Computed values

compound	space group	measured	theory	avg. mh* [m0]
Cs4AuI3	P4/mmm	-	r2SCAN+rVV10, without spin-orbit coupling, averaged at 300 K, over all directions	1.76
Be4GeSi3N8	P1	-	r2SCAN, averaged at 300 K, over all directions	1.68
Ga3Al2O10As	R-3	-	r2SCAN+rVV10, averaged at 300 K	6.11
silicon carbide	I-43d	SiC (6H, P63mc): hole mass 1 m_e (single overall value)	r2SCAN, averaged at 300 K, over all directions	0.71
Na3B3C20	Pm-3n	-	r2SCAN, averaged at 300 K, over all directions	1.41
Mn2Sr2OF6	Fd-3m	-	r2SCAN+rVV10, without spin-orbit coupling, averaged at 300 K, over all directions	4.30
Ag3YSi2O7	P6_3/m	-	r2SCAN, averaged at 300 K, over all directions	12.35
YPr2Na3O6	Fddd	-	r2SCAN+rVV10, without spin-orbit coupling, averaged at 300 K, over all directions	1.00
CuMgBeAlS4	Pc	-	r2SCAN, averaged at 300 K, over all directions	4.71
calcium peroxide	Pa-3	-	r2SCAN, averaged at 300 K, over all directions	3.05
SrNa2TeI2	Ibam	-	r2SCAN+rVV10, without spin-orbit coupling, averaged at 300 K, over all directions	1.09
ordered Mg0.5Zn0.5O	I4_1/amd	-	r2SCAN, averaged at 300 K, over all directions	0.96